First-principles data

When RaWF6 (space group C2/m) is calculated with r2SCAN+U, the N_v at 300 K is 2.9e+21 per cm³ and the splitting between the top valence band and the next same-spin band is 0.00 eV.
We ran DFT-r2SCAN on spinel ZnCr2S4 (space group Fd-3m) and found that its N_v at 300 K is 7.6e+20 per cm³, its splitting between the top valence band and the next same-spin band is 0.00 eV and its absolute VBM↑–VBM↓ separation is 0.14 eV.